Computed values

Calculations on NbTaTi (No. 156) with DFT (PBEsol) yield a DOS within ~0.2 eV of E_F of 1.487 states/eV per atom, an average electron speed at the Fermi level of 2.881 10⁵ m/s, a polycrystalline shear modulus in the Voigt-Reuss-Hill approximation of 49.47 GPa, a modulus of elasticity (Hill average) of 135.1 GPa, an elastic tensor component C11 of 230.3 GPa and an elastic tensor component C12 of 147.1 GPa.
Calculations on orthorhombic Cu3Ge with DFT (PBEsol) yield a DOS within ~0.2 eV of E_F of 0.274 states/eV per atom.
Calculations on CaCu5-type Ni5La with DFT (PBEsol) yield a DOS within ~0.2 eV of E_F of 1.065 states/eV per atom, a degree of spin polarisation around E_F of -21.31 % and a largest on-site spin moment of 0.306 μB.
Calculations on Mo2Cr4Nb (No. 166) (using the VCr4Mo2 cell parameters) with DFT (PBEsol) yield a DOS within ~0.2 eV of E_F of 0.615 states/eV per atom.
Calculations on SnCoIrSc (No. 216) with v2-sregTM yield a DOS within ~0.2 eV of E_F of 0.315 states/eV per atom, an average electron speed at the Fermi level of 5.273 10⁵ m/s, a degree of spin polarisation around E_F of 76.62 % and a largest on-site spin moment of 1.229 μB.
With r2SCAN meta-GGA, we obtain for Ir3Si (No. 140) a DOS within ~0.2 eV of E_F of 0.533 states/eV per atom.
With HSE06 hybrid DFT, we obtain for Al4PtRu2 (No. 166) a DOS within ~0.2 eV of E_F of 0.348 states/eV per atom.
With DFT (PBEsol), we obtain for Nb4Ga2GeC (P-3m1) a DOS within ~0.2 eV of E_F of 0.523 states/eV per atom.
Calculations on BiBaS3 (No. 221) with r2SCAN meta-GGA yield a DOS within ~0.2 eV of E_F of 0.490 states/eV per atom, a polycrystalline shear modulus in the Voigt-Reuss-Hill approximation of 28.32 GPa, a modulus of elasticity (Hill average) of 71.83 GPa, an elastic tensor component C11 of 110.9 GPa, an elastic tensor component C12 of 22.00 GPa and an elastic tensor component C44 of 20.78 GPa.
Experimentally, FeS (hexagonal) at ambient pressure has an ordered moment of 4 μB (for Fe, neutron diffraction). With MS1, we obtain for FeS (No. 187) (under 6 GPa pressure) (remark: not the ground state) a DOS within ~0.2 eV of E_F of 0.685 states/eV per atom, an average electron speed at the Fermi level of 3.887 10⁵ m/s, a degree of spin polarisation around E_F of -10.94 % and a largest on-site spin moment of 2.878 μB.
Calculations on NbBaP2 (No. 166) with DFT-LDA yield a DOS within ~0.2 eV of E_F of 0.659 states/eV per atom and an average electron speed at the Fermi level of 3.500 10⁵ m/s.
With WC, we obtain for TaFeLaBaO6 (No. 82) a DOS within ~0.2 eV of E_F of 0.419 states/eV per atom, a degree of spin polarisation around E_F of -100 % and a largest on-site spin moment of 3.503 μB.